First-principles data

- Rh2Mg2Sr(100) surface (P4/mbm), 11.6 Å slab: DFT-LDA mean density of states in a window of roughly ±0.2 eV centred on E_F 0.655 states/eV per atom
- Co2FeCr(100) surface (I-4m2), 5.2 Å slab: r2SCAN meta-GGA (remark: doubtful) mean density of states in a window of roughly ±0.2 eV centred on E_F 1.140 states/eV per atom, spin polarization P close to the Fermi level -17.70 %, maximum local spin moment 3.054 Bohr magnetons
- SrAg2Zn (R-3m): r2SCAN meta-GGA mean density of states in a window of roughly ±0.2 eV centred on E_F 0.425 states/eV per atom, mean Fermi speed 7.912 10⁵ m/s
- Ga2ZnAu2 (P-3m1): DFT-LDA mean density of states in a window of roughly ±0.2 eV centred on E_F 0.291 states/eV per atom
- YPd2Sb (P63/mmc), (10-10) surface, 11.7 Å film: r2SCAN+SOC mean density of states in a window of roughly ±0.2 eV centred on E_F 0.608 states/eV per atom
- Mo2WNb(100) surface (Immm), 11.1 Å slab: MS-B86bl mean density of states in a window of roughly ±0.2 eV centred on E_F 0.858 states/eV per atom
- AgC2S2O6F6 (P-1), sheet, 1 layer: rVV10 mean density of states in a window of roughly ±0.2 eV centred on E_F 0.149 states/eV per atom
- PdFeP(100) surface (P4/nmm), 10.8 Å slab: r2SCAN meta-GGA mean density of states in a window of roughly ±0.2 eV centred on E_F 0.516 states/eV per atom, spin polarization P close to the Fermi level -41.01 %, maximum local spin moment 2.453 Bohr magnetons
- MnBaP(100) surface (P4/nmm), 7.5 Å slab: r2SCAN meta-GGA mean density of states in a window of roughly ±0.2 eV centred on E_F 0.498 states/eV per atom, spin polarization P close to the Fermi level -3.45 %, maximum local spin moment 2.864 Bohr magnetons
- Sc6Sb3AsSe2(010) surface (C2/m), 5.9 Å slab: TASK mean density of states in a window of roughly ±0.2 eV centred on E_F 0.447 states/eV per atom
- Zr4YN4(001) surface (I4/m), 4.5 Å slab: HSE06 hybrid DFT mean density of states in a window of roughly ±0.2 eV centred on E_F 0.330 states/eV per atom
- CoCu3 (P-6m2): AM05 mean density of states in a window of roughly ±0.2 eV centred on E_F 0.665 states/eV per atom, mean Fermi speed 4.234 10⁵ m/s, spin polarization P close to the Fermi level -48.54 %, maximum local spin moment 1.507 Bohr magnetons